formula & space group & system & theory & remark & ¹⁷⁷Hf Fermi contact hyperfine interaction [MHz] & dipolar ¹⁷⁷Hf hyperfine coupling constant T (A∥ = a_iso + 2T) [MHz] \\
\hline
HfO2 & Pca21 & Mg on Hf's site next to Ta on Hf's site, charge -2, spin 1/2, about C1 symmetry, nucleus: Hf with 7 O at 2.05 to 2.25 Å, 3.56 Å from the atom with the most spin & DD-PBE0 on HSE06 geometries & hardly checked against measurements for such a metal; the electron may be partly the host's own; the isotropic part lacks core polarization & 8.55 & -0.26 \\